Computed values

compound  symmetry  theory  result
Ba2Cu2ThTe5  #12  r2SCAN+rVV10 shifted to the HSE06 gap  refractive index n for 589 nm light polarised nearly normal to the b–c plane 3.22; refractive index n along [010] at λ = 589 nm 3.55; index of refraction at 589 nm for light polarized 9° from the c-axis 3.69
AmICl  #62  r2SCAN+rVV10  principal component of the electric field gradient at the iodine site -8.14 ×10²¹ V/m²; electric field gradient asymmetry η at the iodine nucleus 0.06; magnitude of the I quadrupole coupling constant 135 MHz; highest nuclear quadrupole resonance frequency of iodine 40.6 MHz; principal component of the electric field gradient at the chlorine site 1.89 ×10²¹ V/m²; electric field gradient asymmetry η at the chlorine nucleus 0.30
Pb3Zn3WO6(PO4)2  #150  r2SCAN meta-GGA  principal component of the electric field gradient at the lead site -28.3 ×10²¹ V/m²; electric field gradient asymmetry η at the lead nucleus 0.59; principal component of the electric field gradient at the zinc site -5.03 ×10²¹ V/m²; electric field gradient asymmetry η at the zinc nucleus 0.66; magnitude of the Zn quadrupole coupling constant 14.8 MHz; highest nuclear quadrupole resonance frequency of zinc 4.15 MHz
LaRhSb  Pnma  r2SCAN meta-GGA  formation energy per atom -1.10 eV atom⁻¹
SrMgSbI  R-3m  r2SCAN+rVV10  single-crystal elastic constant C11 54.3 GPa; single-crystal elastic constant C12 17.8 GPa; single-crystal elastic constant C13 11.2 GPa; single-crystal elastic constant C33 27.7 GPa; single-crystal elastic constant C44 9.5 GPa; single-crystal elastic constant C14 0.6 GPa
TiTa2O6  P42/mnm  r2SCAN+U  average Bader charge of Ti 1.81 e; average Bader charge of Ta 3.00 e; average Bader charge of O -1.30 e
dicobalt nitride (Co2N)  #58  r2SCAN meta-GGA  ε″ (interband, 0.5 eV) 91; ε″ (interband, 0.75 eV) 60; ε″ (interband, 1 eV) 48; ε″ (interband, 1.25 eV) 43; ε″ (interband, 1.5 eV) 37; ε″ (interband, 2 eV) 26
AgPdSbTe3  #62  r2SCAN+rVV10  density of states at the Fermi energy including spin-orbit interaction 0.17 per eV per atom